clean (-111) facet of m-HfO<sub>2</sub>, gain peak (mostly the rock of CH3 bonded to N; the higher in wavenumber of 2 such) in the infrared difference spectrum (after less before, reacting groups only, field normal to the surface, 20 cm-1 line width) of the step SiMe3(NMe2) → SiMe3* + NMe2*, cell area 1.3 nm² by r2SCAN+rVV10 (remark: such values missed their lab check in r2SCAN+rVV10; the product may have lower forms) -> wave number (harmonic) 1205 cm-1
amorphous Ga-Zn oxide (Ga:Zn = 2:1), O atom (bonded to 2 Ga and 1 Zn; 3.08 Å from the defect) at interstitial H (charge -1; as a hydroxyl; nearest metals Zn at 2.3 Å, Ga at 2.4 Å, Ga at 2.5 Å, Zn at 2.6 Å and Ga at 3.3 Å) by r²SCAN (remark: not checked against measurements; a learned potential made the glass; it may ionize in a larger cell; metals trap two of the electrons; without the cell's charged background, about 0.2 eV higher per unit of positive charge; with the core hole its sign may differ) -> ΔE<sub>B</sub>(O 1s, initial state) with respect to the pristine-film O average 0.23 eV, initial-state ΔBE(O 1s) vs. the same atom without the defect 0.10 eV
vacant N site near the boundary between non-crystalline Al<sub>2</sub>O<sub>3</sub> and non-crystalline Si<sub>3</sub>N<sub>4</sub>, depth 1.2 Å from interface 2 into amorphous Si<sub>3</sub>N<sub>4</sub>, site bonded to 3 Si, E<sub>F</sub> at VBM(a-Si<sub>3</sub>N<sub>4</sub>), relative to gas-phase N<sub>2</sub> molecules by HISS (remark: one site in one model; not checked against measurements) -> formation energy for a defect charge of -1 8.01 eV
bare W(110), surface W atom (bonded to 10 W, and to N of the adsorbate; 0.1 Å above the adsorbate-free surface's top heavy atom; one of 2 alike) beside the adsorbed product of the step SiH3(NiPr2) → SiH3* + NiPr2*, coverage 0.88 per nm² by r2SCAN ΔSCF on r2SCAN+rVV10 geometries (remark: its lab check passed, but had no case like this; the product may have lower forms) -> W 4f7/2 core-level binding energy (CLBE, Fermi-level reference, aligned to one measured peak) 31.24 eV, binding energy offset of the tungsten 4f7/2 photoemission peak from the substrate's own peak -0.15 eV, W 4f7/2 initial-state shift vs. the substrate line 0.00 eV, ΔBE_final(W 4f7/2) vs. substrate peak -0.15 eV
reaction Si2H6* → 2 SiH3* on Ni-terminated δ-Ni2Si(100) (axes b < a < c) precovered with 5.7 CO per nm², surface cell area 1.05 nm² by r2SCAN+rVV10//rev-vdW-DF2 (remark: not checked against measurements; an adsorbate has partly split; it may split as it lands; the layer rearranges into a higher form than its reference, and a lower one may exist) -> reaction energy at infinite separation of the adsorbed species -1.00 eV
an As dangling bond (backed by two Ga) near the interface of Al2O3 on As-terminated GaAs(001), 0.7 Å into the GaAs from interface 1, the upper As-terminated (001) face of GaAs against Al2O3, total charge 0, reaction: As-H → H in one of that atom's back bonds by HSE06 + transition-state theory with a kT/h prefactor (remark: one path at one site in one model; the bonds that change differ from those named; not checked against measurements) -> order of magnitude, log10(k/s⁻¹), of the forward rate with zero-point vibrational energy correction at 125 °C -8.3, order of magnitude, log10(k/s⁻¹), of the forward rate with zero-point vibrational energy correction at 400 °C 0.6
the reaction Al(CH3)3* + RuF5* → Al(CH3)3F* + RuF4* on Ru(0001) by harmonic transition-state theory on optB88-vdW//rev-vdW-DF2 (remark: the same calculation in rev-vdW-DF2 missed its lab check on barriers; a lower path, on which other bonds change too, may exist; the barrier may be far too high, as the top wasn't joined to the reactant; no saddle, as the path falls straight to the products; further bonds break past the saddle) -> 200 °C forward rate constant per site at unit coverages, log10(k/s⁻¹) 8.7, 300 °C forward rate constant per site at unit coverages, log10(k/s⁻¹) 9.4, 400 °C forward rate constant per site at unit coverages, log10(k/s⁻¹) 9.9
β-gallium oxide, Ca–Zr complex (Ca<sub>Ga</sub>–Zr<sub>Ga</sub>), charge-state-specific ground-state geometry by DD-r2SCAN (remark: the supercell may bias an open shell's anisotropy; not checked against measurements) -> linear strain dependence of the formation energy under in-plane biaxial tension on (001), defect charge +1, Fermi level pinned at the valence band edge -376 meV/%, ∂E<sub>form</sub>/∂ε for [100] uniaxial loading with free lateral relaxation, tensile strain positive, charge +1, Fermi energy at the VBM -83 meV/%
titanium silicon carbide (Ti<sub>3</sub>SiC<sub>2</sub>) (P6<sub>3</sub>/mmc, no. 194), interstitial Na atom (Na<sub>i</sub>) by PBEsol on r2SCAN geometries (remark: not checked against measurements; it pushes an atom of Si off its site) -> dissolution energy of Na, referenced to bulk Na 3.89 eV
interstitial oxygen just below the platinum (111) surface, 10.6 O/nm² adlayer (5 per cell), weakest-bound atom placed in its most stable position 2.15 to 4.3 Å beneath the surface, all others adsorbed by rev-vdW-DF2 (remark: this method missed its lab check on pure metals; the layer reconstructs the surface, and other reconstructions may be lower; a whole plane shifted sideways, so it may depend on the slab's size; metastable, as a structure with a displaced host atom lies lower) -> ΔE relative to on-surface O 1.56 eV
hydroxylated α-cristobalite SiO<sub>2</sub>(101) (single silanols, 4.9 OH/nm²), reaction Zn-O-H* + InMe3 → Zn-O-InMe2* + CH4 (next cycle's ligand exchange; following O-H* + ZnMe2 → O-ZnMe* + CH4 and then O-ZnMe* + H2O → O-Zn(OH)* + CH4; the grafted Zn is bonded to one O and one OH of the surface), 1.63 nm² supercell by HSE06-D3(BJ)//r2SCAN+rVV10 -> computed initial band gap E<sub>g</sub> of the thin slab with its surface states 6.74 eV, vacuum-referenced highest occupied level of the unreacted slab -8.38 eV, energy of the slab's lowest unoccupied state relative to the vacuum level before reaction -1.64 eV, computed gap between the highest occupied and lowest unoccupied levels of the thin slab at the transition state (surface states included) 4.72 eV
molybdenum (Mo) (Im-3m, no. 229), Au on Mo's site at the ⟨100⟩ edge dislocation, Burgers vector b = ⟨100⟩, ξ = ⟨011⟩, glide on (011), linear defect density of 1 per 8.9 Å by GGA-PBEsol (remark: the same calculation in r2SCAN missed its lab check in other metals) -> E<sub>b</sub> to the dislocation, positive if attractive 1.59 eV
h-boron nitride, N–O complex (N<sub>B</sub>–O<sub>N</sub>), at the measured lattice, charge -1, atom: B with 1 O at 1.37 Å and 2 N at 1.45 Å, 1.4 Å from the defect by PBEsol ΔSCF on r2SCAN geometries (remark: such values missed their lab check, which had only other elements) -> B 1s core-electron binding energy shift (ΔCEBE) relative to the pristine lattice -0.63 eV
ZrO<sub>2</sub> (polar orthorhombic Pca2₁) doped with Eu on 12.5% of the cation sublattice and charge-balanced by vacancies on 3.12% of O sites, cell and ions relaxed to zero stress, single Zr<sub>28</sub>Eu<sub>4</sub>O<sub>62</sub> SQS cell, single-domain state, 1 along the long axis, 3 along P measured from the fluorite phase by HSE (remark: not checked against measurements; a more distorted form of the stress-free polar phase is lower) -> stiffness matrix element C11 315 GPa, stiffness matrix element C22 364 GPa, stiffness matrix element C33 379 GPa, stiffness matrix element C23 133 GPa, stiffness matrix element C13 106 GPa, stiffness matrix element C12 128 GPa
splitting of Si(OH)<sub>3</sub>–CH<sub>3</sub> (a cluster mimicking low-k organosilica) at the Si–C bond by F⁻ in water, with 4 extra explicit water molecules and 1 M etchant, via an associative route by ωB97M-V/SMD//B3LYP-D4 (remark: this method missed its lab check) -> electronic part (gas phase) of the Gibbs activation barrier at 25 °C 17.4 kJ/mol, contribution of implicit solvation to the free energy of activation at 25 °C 82.5 kJ/mol, zero-point component ΔE<sub>ZPE</sub> of the Gibbs activation energy at 25 °C 2.8 kJ/mol, ΔH‡_thermal (25 °C, excl. ZPE) -3.2 kJ/mol, ΔG‡ − ΔH‡ at 25 °C (entropic term, −TΔS‡) 59.8 kJ/mol
periclase (magnesium oxide), Pt atom occupying a Mg lattice site (Pt<sub>Mg</sub>), μ<sub>tot</sub>(q = +2) = 0 μB, μ<sub>tot</sub>(q = +1) = 1 μB by DD-r2SCAN (remark: such values missed their lab check) -> photoluminescence linewidth at 0 K for recombination of a valence-band hole with the defect in charge state +1 0.80 eV
a shorted capacitor of wurtzite Zn0.67Mg0.33O (0001) between Ta-ended TaC(111) electrodes, 8 cation planes thick, ordered alloy with zigzag chains of the rarer cation, rock-salt TaC strained to fit the film, single domain by r2SCAN+rVV10 (remark: not checked against measurements; an interface reacted; a band edge is near the Fermi level in r2SCAN+rVV10, so carriers may spill into the film) -> zero-field P<sub>z</sub> of the mid-film structure (layered hexagonal reference) 81.8 μC/cm², displacement field D in the middle of the film 81.2 μC/cm²
non-crystalline In–Ga–Zn oxide with [In]:[Ga]:[Zn] = 5:1:6, Zn atom (bonded to 4 O; 2.27 Å from the defect) at interstitial H (charge -1; as a hydroxyl; nearest metals Zn at 2.3 Å, Zn at 2.4 Å, Zn at 2.5 Å, In at 2.9 Å and Zn at 2.9 Å) by LAK on r2SCAN geometries (remark: such values missed their lab check; a learned potential made the glass; it may ionize in a larger cell; metals trap two of the electrons, and in HSE06 such forms are almost never as stable as charge +1; includes a lasting rearrangement of the glass) -> ⁶⁷Zn quadrupolar coupling constant C_Q 8.4 MHz
hydroxylated α-Al2O3(0001), with 15.3 bridging OH per nm², C atom (bonded to 3 C; 3.8 Å above the adsorbate-free surface's top heavy atom) of intact adsorbed Mg(EtCp)2, coverage 0.73 per nm² by HSE06 ΔSCF on r2SCAN+rVV10 geometries (remark: its lab check passed, but had no case like this; partly dissociated, with a bond stretched by over 18%) -> E<sub>B</sub>(C 1s) (adsorbate-free surface E<sub>vac</sub> = 0, calibrated to one experimental line) 286.72 eV
non-crystalline In–Ga–Zn oxide with [In]:[Ga]:[Zn] = 1:2:1, O atom (neighbours Ga at 1.82 Å (which has 4 O), Ga at 1.87 Å (4 O), In at 2.27 Å (6 O); 2.66 Å from the defect) at an O vacancy (charge +2; the missing O was bonded to 2 Ga and 1 Zn; nearest metals Ga at 2.5 Å, Zn at 2.7 Å, Ga at 2.7 Å, Ga at 2.9 Å and Ga at 3.1 Å), smeared by 1 eV, energy axis anchored to the peak position measured for ZnO by r2SCAN with half a core hole (remark: such values missed their lab check; a learned potential made the glass) -> rising-edge energy at 0.25 Mb in the O K-edge absorption spectrum 532.43 eV, E<sub>centroid</sub> (O K-edge XAS, 528–548 eV) 538.56 eV, O K-edge XANES peak energy (peak 1 of 2) 534.2 eV, photon energy of O K-edge absorption peak 2 of 2 537.3 eV
V_N–O complex near the Si<sub>3</sub>N<sub>4</sub>/polar Al<sub>0.25</sub>Ga<sub>0.75</sub>N interface, N-face (000-1) Al<sub>0.25</sub>Ga<sub>0.75</sub>N/a-Si<sub>3</sub>N<sub>4</sub> interface 2, 1.4 Å into the Si<sub>3</sub>N<sub>4</sub> by HISS (remark: one site in one model; not checked against measurements) -> E<sub>pass</sub> (vs. O<sub>2</sub> molecules, E<sub>F</sub> at Al<sub>0.25</sub>Ga<sub>0.75</sub>N midgap, exothermic if negative) -5.26 eV, passivation reaction energy (negative if exothermic) from H2O, releasing H2 (Fermi level at mid-gap of Al0.25Ga0.75N) -2.50 eV
carbon (C) (Fd-3m, no. 227), S–H complex (S<sub>C</sub>–H<sub>i</sub>), charge-state-specific ground-state geometry by r²SCAN -> V<sub>rel</sub> (q = 0) 10.7 Å3, biaxial strain coefficient of the defect formation energy ((001) plane, tensile positive), lowest value over all orientations, charge state 0 -632 meV/%, (dE_f/dε_∥)_max over orientations, (001) biaxial strain, tension positive, q = 0 -493 meV/%, dE_f/dε for uniaxial stress ∥ [110] (ε > 0 in tension, q = 0, min. over orientations) -465 meV/%, maximum ∂E<sub>form</sub>/∂ε over orientations, uniaxial tension along [110] with lateral relaxation, charge state 0 -159 meV/%
aqueous cleavage of the In-O bond of In(OH)2(H2O)-OSn(OH)3 (a cluster model of an oxide of In, Ga, Zn or Sn, such as IGZO or ITO) by acid hydrolysis with H3O⁺, hydrolytic pathway, 1 M etchant, 3 added explicit waters by ωB97M-V/SMD//B3LYP-D4 (remark: this method missed its lab check; includes the metal's uptake of water; the metal may hold too few waters; forms with a further bridge, which can be much lower, were left out) -> G(product complex) − G(separated reactants) at 25 °C -95.7 kJ/mol
(Al, P) co-doped monoclinic HfO<sub>2</sub> (P21/c) with 3.12% Al and 3.12% P on the cation sites, fully relaxed Hf<sub>30</sub>AlPO<sub>64</sub> supercell, one special quasi-random structure by GGA-PBEsol -> mean static k value at fixed strain 18.5, lowest principal low-frequency permittivity at constant strain, electronic plus ionic 15.7, intermediate principal low-frequency dielectric constant at constant strain, ionic plus electronic 19.1, highest principal component of the static clamped-strain permittivity 20.5